* KCNS (Pbcm), (0 1 0) face, 13.1 Å thick film: revTPSS IP 5.98 eV
* TiSn2S6, 2D sheet: r2SCAN IP 7.08 eV